Simulation summary

gaseous SiH2(OMe), name: dihydrido(methoxo)silicon
functional: binary-encounter-Bethe (BEB) theory on G0W0 levels//ωB97X-D3(BJ)
remark: not checked against measurements
total electron-impact ionization cross section at 70 eV: 8.82 Å²
total electron-impact ionization cross section at 100 eV: 8.54 Å²
total electron-impact ionization cross section at 200 eV: 6.73 Å²
total electron-impact ionization cross section at 500 eV: 3.93 Å²
total electron-impact ionization cross section at 1000 eV: 2.37 Å²

AlN, defect pair of Zr substituting for Al and Zr substituting for Al (ZrAl–ZrAl), most stable geometry for each charge state
functional: DD-r²SCAN
remark: the spin is unsure; its two charges lie on unlike sites or axes; not checked against measurements
transition level above valence band (+1/0): 4.57 eV
pressure coefficient of the transition level's height above the valence band (+1/0): -1 meV/GPa
pressure coefficient of the transition level's depth below the conduction band (+1/0): 45 meV/GPa

α-cristobalite SiO2 (101) with silanol number αOH = 4.9 nm⁻² (single silanols), C atom (in C2H6OSSb; bonded to 2 H, O and C) of the adsorbed product of the step O-Sb(OEt)2* + H2S → O-Sb(OEt)(SH)* + EtOH (earlier: Sb(OEt)3 binds at O-H and loses OEt as EtOH), surface coverage 0.61 nm⁻²
functional: r²SCAN ΔSCF on r²SCAN+rVV10 geometries
remark: not checked against measurements; the product may have lower forms; less sure, as electrons probably drifted into a level that the hole pulls down
core-level C 1s binding-energy shift (relative to C bonded to 2 H, O and C in gaseous Sb(OEt)3): 0.22 eV
final-state (screening) part of the C 1s shift (relative to C bonded to 2 H, O and C in gaseous Sb(OEt)3): -0.50 eV

amorphous InGaZnO4 with 6.9 OH per nm², band of the antisymmetric C-H stretch of CH3 bonded to C (6 modes per cell) at the reacting site before the step O-SiH2(NHtBu)* + H2O → O-SiH2(OH)* + tBuNH2 (earlier: SiH2(NHtBu)2 binds at O-H and loses NHtBu as tBuNH2), 1.2 nm² cell
functional: GGA-PBEsol
remark: not checked against measurements; one small patch, and a learned potential made the glass; rough, from few k-points
infrared intensity (per cell, summed over both in-plane directions): 61 km/mol

P42/nmc tetragonal Hf0.75Zr0.25O2, Sc on 12.5% of cation sites, compensating O vacancies on 3.12% of O sites, fully relaxed, single Hf21Zr7Sc4O62 SQS
functional: GGA-PBEsol
remark: the same calculation in r2SCAN+rVV10 missed its lab check; the tetragonal cell is distorted, and is tetragonal only on average
mean static permittivity (at fixed strain): 38.9
lowest principal static permittivity (at fixed strain): 26.1
middle principal static permittivity (at fixed strain): 41.3
highest principal static permittivity (at fixed strain): 49.2

anatase TiO2, Ni substituting for Ti (NiTi), charge +2, spin 1, about C2 symmetry, nucleus: O with 3 Ti at 1.92 to 1.99 Å, 2.75 Å from the atom with the most spin, mean of 2 alike
functional: HSE
remark: a lower, rearranged state exists
net p spin on the atom (in its PAW sphere): 0.029 electrons

baddeleyite-type HfO2, vanadium substituting for Hf, charge 0, spin 1/2, about C1 symmetry, nucleus: O with 1 V at 1.88 Å and 2 Hf at 2.10 to 2.17 Å, 1.88 Å from the atom with the most spin
functional: r²SCAN on HSE06 geometries
quadrupole coupling eQVzz/h of ¹⁷O: -2.60 MHz
net spin on the atom (in its Voronoi cell): -0.012 electrons

amorphous In-Zn oxide (In:Zn = 1:2), O atom (bonded to 3 In and 2 Zn at 2.02 to 2.42 Å), defect-free, quenched sample 4
functional: r²SCAN
remark: such values missed their lab check; a learned potential made the glass
quadrupole coupling C_Q of ¹⁷O: -2.46 MHz
field-gradient asymmetry η: 0.38